At the r²SCAN level, Cu2 Ge1 Se2 Te1 (Imm2) shows a density of states within about 0.2 eV of the Fermi level of 0.049 states/eV per atom.
According to GW (G0W0@HSE06), ordered Cd0.75Zn0.25Te (Cm) has a theoretical band gap of 2.03 eV.
According to MACE-MPA-0 (machine-learned potential), the (010) surface of Al2 As4 Ba2 Mg1 (C2/m) (8.1 Å thick layer) has a surface energy of 0.68 J/m².
At the HSE level, a Zn dopant on a Sc site (Zn(Sc)) in wolframite-type scandium tantalate (1 in every 4 substituted) shows a theoretical widest gap near the Fermi level of 5.064 eV, a theoretical gap between filled and empty levels of 0.000 eV, a net spin moment of the cell of 1 μB and a largest spin moment on one atom of 0.218 μB.
At the GGA-PBEsol level, La3 O7 Rh1 (Cmcm) shows a volume of 14.0 Å³ per atom.
According to PET-OMat-S (machine-learned potential), In1 Pt1 Zr1 (F-43m) (remark: without LO-TO splitting) has a top optical phonon of 165 cm⁻¹.
At the AM05 level, a neutral Si vacancy (site 3 of 6) in GeSi3 (P3m1) (32-atom cell, Ge-rich) (remark: doubtful: it includes the strain energy of another functional's geometry) shows a defect formation energy of 3.26 eV.
At the HSE06@PBE level, the (110) surface of cubic boron arsenide (F-43m) (22.0 Å thick layer) shows an ionization potential of 5.41 eV.
At the r²SCAN level, the (110) surface of Al1 Ir2 Sb1 Ta2 (I-42d) (4.3 Å thick layer) shows a surface energy of 2.22 J/m².
According to MS-PBEl, the (001) surface of RuRh2 (I4/mmm) (11.3 Å film) has a work function of 4.66 eV.
At the r²SCAN level, B1 Pt2 (Fddd) shows a density of states within about 0.4 eV of the Fermi level of 0.283 states/eV per atom.
At the GGA-PBEsol level, the (010) surface of lanthanum niobate (P2/c) (5.7 Å thick layer) shows an ionization potential of 6.71 eV.
According to PET-OMAD-S (machine-learned potential), a neutral native Pd interstitial (Pd(i)) in Au2 Pd1 Sn2 (C2/c) (supercell size: 30 atoms, reference: pure elements) has a defect formation energy of 0.48 eV.
According to LDA, the neutral Li interstitial (Li(i)) in Au1 O3 Sc1 (Cmmm) (supercell size: 30 atoms, reference: pure elements) (remark: doubtful: it includes the strain energy of another functional's geometry) has a defect formation energy of -2.21 eV.
At the GGA-PBEsol level, the (001) surface of GdNbO4 (I41/a) (8.3 Å film) shows a mean distance to the nearest neighbour of 1.932 Å, a distance between the film's outermost nuclei of 7.315 Å and a shortest distance between two atoms of 1.827 Å.
According to rVV10, a Te dopant on a S site (Te(S)) (site 2 of 8) in Mo1 S8 Sn2 V1 (P3m1) (1 in every 32 substituted) has a density of states within about 0.4 eV of the Fermi level of 0.322 states/eV per atom, a net spin moment of the cell of 3.904 μB and a largest spin moment on one atom of 0.992 μB.